PET-OMAD-S (machine-learned potential) predicts that CsGeSbI6 (P312) (remark: without LO-TO splitting) has a top optical phonon of 160 cm⁻¹.
r²SCAN gives Zn5S2Se2Te (R3m) (remark: without LO-TO splitting) a top optical phonon of 330 cm⁻¹.